First-principles data

When anti-CdCl2-type Y₂C (+1.6% isotropic strain within the (0001) plane) is calculated with DFT-r2SCAN, the strain normal to the (0001) plane is -0.618 %.
When Zn₃MoO₆ (R3) (-1% isotropic strain within the (0001) plane) is calculated with DFT-r2SCAN, the strain normal to the (0001) plane is 0.550 %.
We ran DFT-r2SCAN on ZnAl₄As₄S (R3m) (+1.6% isotropic strain within the (0001) plane) and found that its strain normal to the (0001) plane is -0.778 %.
We ran r2SCAN+rVV10 on ScGeSbTe₄ (R3m) (+3% isotropic strain within the (0001) plane) and found that its strain normal to the (0001) plane is -2.968 %.
We ran DFT-HSE06 on ordered Si₀.₅Sn₀.₅ (P6₃mc) (-1% isotropic strain within the (0001) plane) and found that its strain normal to the (0001) plane is 0.424 %.
When GaBNSb (P3m1) (+3.6% isotropic strain within the (0001) plane) is calculated with DFT-r2SCAN, the strain normal to the (0001) plane is -0.769 %.
We ran DFT-r2SCAN on AgAlO2 (P63/mmc) (+1% biaxial strain in the (0001) plane) and found that its strain normal to the (0001) plane is -0.266 %.
When ZnAlAsSe (R3m) (-1% isotropic strain within the (0001) plane) is calculated with DFT-r2SCAN, the strain normal to the (0001) plane is 0.542 %.